## Ba12FeS20Si3(010) slab (Pm, No. 6), top layer 2 Ba, then S, from the bulk band edges
r2SCAN+rVV10 results
electron affinity χ: 3.0 eV

## SbOF3 (P-1), (010) surface, ending in 2 F over Sb, from the bulk band edges
r2SCAN+rVV10 results
electron affinity χ: 6.3 eV

## C14H10Li2O6 (P21/c), (001) surface, ending in H over H, H and O, from the bulk band edges
r2SCAN+rVV10 results
electron affinity χ: 3.5 eV

## Ge2SeTe(100) slab (Pmc2_1, No. 26), top layer GeTe, then GeSe, from the bulk band edges
r2SCAN+rVV10 results
electron affinity χ: 4.3 eV